{"formula": "MoTc2PH2", "sg": "P-6m2", "xc": "anisotropic Eliashberg theory in PBEsol", "superconducting critical temperature Tc (anisotropic Migdal–Eliashberg) [K]": 1.4}
{"formula": "zirconia", "sg": "P2_1/m", "xc": "HSE06", "computed Eg [eV]": 5.9, "experiment": "ZrO2 (phase not stated): band gap = 5.7 eV (approximate)"}
{"formula": "LaMg2Ga2", "sg": "I4/mmm", "xc": "PBEsol", "magnetization M [μ_B/atom]": 0.0}
{"formula": "RbInO2", "sg": "R-3m", "xc": "the Wannier-Mott model (on r2SCAN's masses and permittivity)", "exciton radius in the hydrogenic Wannier-Mott model [angstrom]": 7.3, "Wannier-Mott exciton binding energy [eV]": 0.264}
{"formula": "Cu2WSe4", "sg": "I-42m", "xc": "rev-vdW-DF2", "magnetization M [μ_B/atom]": 0.0}
{"formula": "lead bromide iodide", "sg": "Aem2", "xc": "rev-vdW-DF2, at 0 K, by one route", "Psp [μC cm⁻²]": 15.2}
{"formula": "PtOsO4", "sg": "Cmmm", "xc": "r2SCAN", "maximum magnetic moment on an individual atom [Bohr magnetons]": 0.67, "saturation magnetisation μ_0M_s [T]": 0.00, "abs(P(EF)) [%]": 0.0, "energy of the lowest non-ferromagnetic order relative to the ferromagnetic state [meV per magnetic atom]": -6.4}
{"formula": "Cs3BaF5", "sg": "R3m", "xc": "r2SCAN", "enthalpy of formation [eV/atom]": -3.2}
{"formula": "Bi2Te", "sg": "P-3m1", "xc": "r2SCAN+D4", "enthalpy of formation [eV/atom]": -0.2}
{"formula": "Lu2InGa3O9", "sg": "P63cm", "xc": "r2SCAN", "enthalpy of formation [eV/atom]": -2.6}
{"formula": "NaHf2N3", "sg": "Immm", "xc": "PBEsol", "volume per atom [Å^3/atom]": 12}
{"formula": "BaTaNbO6", "sg": "Pmc2_1", "xc": "PBEsol", "magnetization M [μ_B/atom]": 0.0}
{"formula": "Li3In", "sg": "Fm-3m", "xc": "r2SCAN", "enthalpy of formation [eV/atom]": -0.3}
{"formula": "HgCdAsBr", "sg": "Pmma", "xc": "r2SCAN+D4", "electron density-of-states effective mass [m0]": 0.19, "minimum energy separation to the next conduction band for states near the CBM [eV]": 0.87, "electron effective mass in the lightest direction [m0]": 0.14, "effective electron mass mn* in the direction of largest mass [m0]": 0.27, "interband spacing to the next-higher band at the electron band edge [eV]": 1.01, "valence-band DOS effective mass [m0]": 2.47}
{"formula": "Ir5Zn2GeB2", "sg": "P4/mbm", "xc": "r2SCAN", "enthalpy of formation [eV/atom]": -0.3}
{"formula": "Sc2CBr2", "sg": "P-3m1", "xc": "a calculation of effective masses (r2SCAN on HSE06+D3's structure, without spin-orbit coupling)", "hole effective mass in the lightest direction [m0]": 0.73, "largest principal effective mass of holes [m0]": 6.81, "splitting between the top two valence bands at the VBM [eV]": 0.00, "minimum energy separation to the next conduction band for states near the CBM [eV]": 3.02, "minimum energy spacing between the highest and second-highest valence bands near the band edge [eV]": 0.00}
{"formula": "TmZn2", "sg": "Imma", "xc": "r2SCAN", "mass density [g/cm3]": 8.80, "energy relative to competing phases [meV atom⁻¹]": -47, "density of states at the Fermi level [per eV per atom]": 0.48}
{"formula": "BiAlSCl4", "sg": "I-4", "xc": "HSE06", "computed min. direct gap [eV]": 3.78}
{"formula": "MnP-type NiSi", "sg": "Pnma", "xc": "PBEsol", "resistivity ρ at 300 K [μΩ cm]": 9, "experiment": "resistivity = 10.5 μΩ cm (298 K)"}
{"formula": "Sc2CI2", "sg": "R-3m", "xc": "r2SCAN+rVV10", "enthalpy of formation [eV/atom]": -1.1}
{"formula": "Sb4O5", "sg": "Imm2", "xc": "r2SCAN with independent particles and HSE06's gap, at long wavelengths", "IPA birefringence Δn(0) in the static limit": 0.003, "static refractive index in the independent-particle approximation": 2.16}
{"formula": "beta-silver tetraiodomercurate", "xc": "r2SCAN", "magnetization M [μ_B/atom]": 0.0}
{"formula": "NaPH2S4", "sg": "P21", "xc": "r2SCAN+rVV10", "incompressibility [GPa]": 14}
{"formula": "ZrAu4", "sg": "I4/m", "xc": "r2SCAN", "enthalpy of formation [eV/atom]": -0.4}
{"formula": "K2Sc2Se3S", "sg": "Pm", "xc": "HSE06", "computed min. direct gap [eV]": 2.35}
{"formula": "K2SeF6", "sg": "P-3m1", "xc": "r2SCAN", "enthalpy of formation [eV/atom]": -2.4}
{"formula": "Na5CuO2S", "sg": "P4/mmm", "xc": "HSE06", "computed Eg [eV]": 3.1}
{"formula": "Na2NbSbO6", "sg": "P21/c", "xc": "r2SCAN", "remark": "without LO-TO splitting", "highest-frequency Γ mode without LO–TO splitting [cm⁻¹]": 880}
{"formula": "NaBiF4", "sg": "P3", "xc": "r2SCAN", "mass density [g/cm3]": 6.50, "energy relative to competing phases [meV atom⁻¹]": -24, "cohesive energy [eV/atom]": 3.91}
{"formula": "TlCuMgTe2", "sg": "I-4m2", "xc": "r2SCAN", "optical permittivity ε_opt": 9.36}
{"formula": "NbMo2Al", "sg": "P4_2/mmc", "xc": "PBEsol", "volume per atom [Å^3/atom]": 16}
{"formula": "NbCoB2", "sg": "Pnma", "xc": "r2SCAN", "magnetization M [μ_B/atom]": 0.0}